SiF$_{3}$N(CH$_{3}$)$_{2}$ adsorbed on Ti$_{5}$Si$_{3}$(0001) exposing both Si and Ti atoms was studied in rev-vdW-DF2 (remark: this method missed its lab check on binding energies; the program warned about an electronic state), where its adsorption Gibbs free energy ΔG$_{ads}$(T, p) at T = 200 °C and p = 10 Pa, harmonic approximation equals -0.63 eV, its adsorption Gibbs free energy ΔG$_{ads}$(T, p) at T = 300 °C and p = 10 Pa, harmonic approximation equals -0.33 eV and its adsorption Gibbs free energy ΔG$_{ads}$(T, p) at T = 400 °C and p = 10 Pa, harmonic approximation equals -0.04 eV.
Within r2SCAN with half a core hole, an O atom (neighbours Zn at 2.09 Å (which has 5 O), In at 2.13 Å (5 O), In at 2.18 Å (6 O), In at 2.19 Å (6 O)) in non-crystalline In-Zn oxide of metal composition In:Zn = 2:1 (defect-free, quenched sample 3, rearranged to a lower-energy structure, broadened by 1 eV, energy axis aligned to the experimental ZnO peak) (remark: not checked against measurements; a learned potential made the glass) is found to have an O K-edge absorption cross section at the 1st of 3 peaks of 0.87 Mb, a X-ray absorption cross-section σ at the 2nd of 3 O K-edge peaks of 0.99 Mb and an O K-edge XAS peak height (absolute cross section, 3rd of 3 peaks) of 0.39 Mb.
fluorine-doped In$_{2}$O$_{3}$ (Ia-3) containing 4.8×10²⁰ cm⁻³ of substitutional F_O (1.04% of that sublattice) (neutral dopants on a regular lattice, r2SCAN cell of the dopant-free crystal, SOC off) was studied in r2SCAN meta-GGA (remark: the same calculation in HSE06 missed its lab check), where its theoretical change in E$_{g}$ on adding as many electrons to the undoped host in jellium equals -0.009 eV, its optical band gap widening (undoped host, same electron concentration, jellium background) equals 0.846 eV, its electron optical effective mass (undoped host, same electron concentration, jellium background) equals 0.329 m_e and its unscreened plasma frequency of the undoped host with the same number of electrons in a jellium background equals 1.41 eV.
Within r2SCAN meta-GGA, a freestanding 0.64-nm-diameter nanowire oriented along the [110] direction of Mo$_{3}$Al (space group Pm$\bar{3}$n) (15 atoms per unit cell, composition Al$_{4}$Mo$_{11}$) (remark: this method missed its lab check on elements' work functions) is found to have an electron work function of 3.67 eV.
An O atom (of a hydroxyl; neighbours Ga at 1.86 Å (which has 4 O), In at 2.21 Å (6 O); H at 1.027 Å; 1.03 Å from the defect) at interstitial H (charge -1; as a hydroxyl; nearest metals Ga at 2.3 Å, Zn at 2.6 Å, In at 2.7 Å, Ga at 2.7 Å and Ga at 3.0 Å) in amorphous In-Ga-Zn oxide (In:Ga:Zn = 3:2:1) was studied in r2SCAN meta-GGA (remark: such values missed their lab check; a learned potential made the glass; it may ionize in a larger cell; metals trap two of the electrons, and in HSE06 such forms are almost never as stable as charge +1), where its C_Q (e²qQ/h) of ¹⁷O equals 4.26 MHz and its asymmetry parameter of the nuclear quadrupole interaction equals 0.59.
Within PW6B95-D3(BJ)//ωB97X-D3(BJ), the post-reaction complex of the ligand exchange ZrH$_{3}$F + SiH$_{4}$ → ZrH$_{4}$ + SiH$_{3}$F in the gas phase (singlet state) (remark: not checked against measurements) is found to have a H − H(separated reactants) at 298 K of 47.4 kJ/mol.
An O atom (bonded to 3 In and 1 Ga at 2.07 to 2.25 Å) in non-crystalline In-Ga oxide of metal composition In:Ga = 1:2 (defect-free, melt-quenched sample 3) was studied in HSE06 on r2SCAN geometries (remark: such values missed their lab check; a learned potential made the glass), where its C_Q (e²qQ/h) of ¹⁷O equals 2.22 MHz.
Within rev-vdW-DF2, the band of the wag of NH2 bonded to Si (mixed with the bend of NH bonded to two Si; one mode per cell) at the reacting site after the step Ru(dmbd)(CO)3 → Ru(dmbd)(CO)2* + CO (dmbd = 2,3-dimethylbutadiene) on β-Si3N4(0001) with 6.0 NH2 and 6.0 NH per nm² (1.5 nm² cell) (remark: not checked against measurements; the product may have lower forms; less sure, as it couples to atoms that were held) is found to have an IR intensity per cell from the dynamic dipole normal to the surface of 8.2 km/mol.
the vapor-phase ligand metathesis of Nb(CH$_{3}$)$_{3}$Cl$_{2}$ with Zn(C$_{2}$H$_{5}$)$_{2}$ giving Nb(C$_{2}$H$_{5}$)(CH$_{3}$)$_{3}$Cl and Zn(C$_{2}$H$_{5}$)Cl was studied in ωB97M-V//ωB97X-D3(BJ) (remark: not checked against measurements), where its heat of reaction ΔH at 298 K equals 11.7 kJ/mol, its Gibbs free energy of reaction at 100 °C and 1 bar equals 15.5 kJ/mol, its Gibbs free energy of reaction at 200 °C and 1 bar equals 15.6 kJ/mol, its Gibbs free energy of reaction at 300 °C and 1 bar equals 15.5 kJ/mol and its Gibbs free energy of reaction at 400 °C and 1 bar equals 15.2 kJ/mol.
Within PBEsol on rescaled r2SCAN geometries, cleavage fracture on a (100) plane decorated with La_Cu substitutional defects in Cu (space group Fm$\bar{3}$m) (lanthanum sheet concentration 3.92/nm², equivalent to 1 in every 4 primitive planar cells, neutral supercell, split at an interlayer distance of 1.79 Å) (remark: the same calculation in r2SCAN missed its lab check) is found to have a segregation energy per La atom from the bulk to the relaxed fracture surface (negative for an embrittler) of -3.21 eV and a relative change in relaxed work of separation with respect to the pure crystal of -55.6 %.
Within optB88-vdW//rev-vdW-DF2, the surface reaction HCOOH(ads) + Cl(ads) → HCOO(ads) + HCl(ads) on Ir(111) bearing 7.8 preadsorbed Cl per nm² (slab cell with a surface area of 1.03 nm²) (remark: the same calculation in rev-vdW-DF2 missed its lab check on clean surfaces' barriers; the search may have missed a lower arrangement of the layer; it binds differently on the clean surface) is found to have a ΔΔE_TS (covered − clean, each vs. gas phase) of 1.65 eV.
Within PBEsol ΔSCF on r2SCAN+rVV10 geometries, a surface N atom (bonded to 3 Ga, and to Si of the adsorbate; 0.1 Å above the adsorbate-free surface's top heavy atom; one of 2 alike) beside reacted Si2Cl6 (split into Cl4Si2 (on Ga and N) and 2 × Cl (on Ga)) on bare GaN(10-10) (coverage 1.01 per nm²) (remark: its lab check passed, but had no case like this; other products may be lower) is found to have a N 1s binding energy (referenced to the vacuum level of the adsorbate-free surface, calibrated to one measured line) of 403.05 eV and a N 1s binding energy shift relative to the substrate peak of 0.97 eV.
Within ωB97M-V/SMD//B3LYP-D4 with 12 explicit outer waters and a learned potential's vibrations, the aqueous conversion of [VF2(OH)2(H2O)2]⁻ (octahedral, triplet) to [VF2(OH)2(H2O)]⁻ (trigonal bipyramidal, triplet) (water in the balanced reaction taken as liquid) (remark: not checked against measurements; unsure by about 10 kJ/mol) is found to have a ΔG° at 25 °C of 16.0 kJ/mol.
Within a collision-limit estimate on ωB97M(2)//PBE0-D3(BJ), the gas-phase reaction W(CO)5(PH3) → W(CO)5 + PH3 (remark: not checked against measurements) is found to have an upper bound on log10(k∞/s⁻¹) at 200 °C of -1.5, an upper bound on log10(k∞/s⁻¹) at 300 °C of 1.9 and an upper bound on log10(k∞/s⁻¹) at 400 °C of 4.2.
an extra La atom in amorphous CaMgSi2O6 (charge +3, mean over cells) was studied in PBEsol on r2SCAN geometries (remark: not checked against measurements; a learned potential made the glass; a lower path may be missing), where its energy barrier to migrate 10 Å from the most stable site equals 3.63 eV.
Within DFT (PBEsol), Ge at the coincidence interface of Rh(111) with Al-terminated α-Al2O3(0001) (one solute atom per 0.75 nm², matched at 3:1 surface cells, rotated by 30°, Al2O3 strained by -2.2% and -2.2%) (remark: the same calculation in r2SCAN missed its lab check; an idealized interface, with no sites tried inside the Al2O3; the cell's two interfaces act on each other across the thin layer) is found to have a change in ideal work of separation per segregant atom, Rice-Wang thermodynamic model, segregant on the Rh fracture surface (negative if embrittling) of -0.65 eV.
Within r2SCAN meta-GGA, a Ta dopant on a Hf site neighboring a Ba dopant on a Hf site in baddeleyite-type HfO$_{2}$ (total spin moment of 0 μB in the +1 charge state and 1 μB in the 0 charge state) (remark: one charge is never the lowest (negative U)) is found to have a total mass-weighted distortion ΔQ (+1/0) of 4.91 amu^½ Å and a maximum ionic displacement between the +1 and 0 charge states of 0.46 Å.
A C atom (in C2H5Al; bonded to 2 H, C and Al) of the adsorbed product of the step O-H* + O-AlEt2* → (O)2AlEt* + C2H6 (earlier: AlEt3 monomer binds at O-H and loses Et as C2H6) on hydroxylated h-La$_{2}$O$_{3}$(0001) with 10.0 OH nm⁻² (adsorption density 0.83 nm⁻²) was studied in HSE06 ΔSCF on r2SCAN+rVV10 geometries (remark: not checked against measurements; one of several forms of this termination; the surface is metastable, as it has a lower form; the product may have lower forms; a little less sure, as it converged slowly), where its ΔBE(C 1s) vs. C bonded to 2 H, C and Al in AlEt3(g) equals -2.07 eV.
An O atom (of a hydroxyl; neighbours Zn at 2.01 Å (which has 5 O), Zn at 2.01 Å (4 O), Zn at 2.02 Å (4 O); H at 0.971 Å; 0.97 Å from the defect) at interstitial H (charge +1; as a hydroxyl; nearest metals Zn at 2.2 Å, Zn at 2.4 Å, Zn at 2.4 Å, Zn at 2.5 Å and Zn at 3.2 Å) in non-crystalline In–Ga–Zn oxide with [In]:[Ga]:[Zn] = 2:1:3 was studied in LAK ΔSCF on r2SCAN geometries (remark: a learned potential made the glass; includes a lasting rearrangement of the glass; without the cell's charged background, about 0.2 eV higher per unit of positive charge), where its XPS chemical shift ΔE$_{b}$ of the O 1s level relative to its mean in the defect-free film equals 1.54 eV.
A Bi dopant on a Si site in Si$_{2}$N$_{2}$O (space group Cmc2$_{1}$) (total spin moment of 1 μB in the 0 charge state and 0 μB in the -1 charge state) was studied in HISS (remark: such values missed their lab check), where its vertical emission energy for radiative electron capture at charge state 0 equals 3.23 eV, its vertical electron photoionization energy of the defect in charge state -1 equals 5.64 eV, its vertical luminescence energy for valence-band hole capture, initial defect charge -1 equals 1.79 eV and its vertical absorption energy for exciting a valence band electron to the defect at charge 0 equals 4.20 eV.
Within r2SCAN+rVV10, the etch step (*Si)2(*SiCl)GeCl + Cl(g) → (*Si)(*SiCl)GeCl2 + *Si• (Cl• breaking the Ge-Si back bond, from the Ge side) on Si$_{0.5}$Ge$_{0.5}$(100)(2×1) with one Cl per dimer atom (starting geometry around one Ge atom: Ge-Cl bond of 2.16 Å, Ge-Si bonds of 2.40, 2.41 and 2.46 Å, in a cell of 1.22 nm²) (remark: its electronic state is in doubt; one random arrangement of the alloy; without the halogen atom's spin-orbit coupling) is found to have a reaction ZPE change, ΔZPE_rxn (product minus separated reactants) of 0.02 eV.
Within HSE06 hybrid DFT, a Co dopant on a B site in zincblende BN (q = -1, S = 3/2, approximately T$_{d}$ symmetry) is found to have a spin population summed over all B atoms of 0.10 electrons, a spin population summed over all Co atoms of 2.42 electrons and a spin population summed over all N atoms of 0.48 electrons.
The ligand transfer F* + SiCl4 → Cl* + SiFCl3, which hands Cl to a top Sc atom (originally bonded to 5 F) on five-coordinate site of ScF$_{3}$(100) (1.62 nm² slab cell) was studied in transition-state theory on ωB97M-V//r2SCAN+rVV10 (remark: r2SCAN+rVV10 missed its lab check on barriers), where its log10 of the gas-surface reaction rate per open site in s⁻¹ at 1 Torr and 150 °C, gas phase as the initial state equals 4.4, its log10 of the gas-surface reaction rate per open site in s⁻¹ at 1 Torr and 250 °C, gas phase as the initial state equals 3.6, its log10 of the gas-surface reaction rate per open site in s⁻¹ at 1 Torr and 350 °C, gas phase as the initial state equals 3.1, its log10 of the rate constant (s⁻¹) from the adsorbed state at 150 °C equals 8.5, its log10 of the rate constant (s⁻¹) from the adsorbed state at 250 °C equals 9.1 and its log10 of the rate constant (s⁻¹) from the adsorbed state at 350 °C equals 9.5.
Migration of the Sb interstitial in ZrB$_{2}$ (space group P6/mmm) was studied in PBEsol on r2SCAN geometries (remark: not checked against measurements; may not be converged with the cell's size), where its highest saddle-point energy along the Sb diffusion path relative to bulk Sb equals 15.99 eV.